At the r²SCAN level, TiNbSn2As2 (P4mm) shows a near-Fermi-level density of states (DOS, window half-width ≈ 0.2 eV) of 0.296 states/eV per atom.
According to HSE06, Al5CoNbTi3 (P4mm) (-3% [001] uniaxial strain) has a near-Fermi-level density of states (DOS, window half-width ≈ 0.2 eV) of 0.418 states/eV per atom.